Computed values

formula & functional & remark & log10 of the thermal desorption rate constant k$_{des}$ in s⁻¹ at 200 °C & log10 of the thermal desorption rate constant k$_{des}$ in s⁻¹ at 300 °C & log10 of the thermal desorption rate constant k$_{des}$ in s⁻¹ at 400 °C \\
\hline
MoOI(ads) on Mo(110) & detailed balance with unit sticking on RPBE//rev-vdW-DF2 & the same calculation in rev-vdW-DF2 missed its lab check on binding energies & -32.6 & -23.6 & -17.4 \\